Calculated properties

crystal	symmetry	method	remark	ΔE$_{mix}$ vs. C2/m Bi$_{2}$Te$_{2}$S and C2/m Bi$_{2}$Se$_{2}$S [meV atom⁻¹]
Bi2TeSeS	C2/m, #12	DFT-r2SCAN	doubtful: it includes the strain energy of another functional's geometry	1.954
monoclinic Bi$_{4}$TeSe$_{3}$S$_{2}$	Cm, #8	HSE06+D3	-	2.498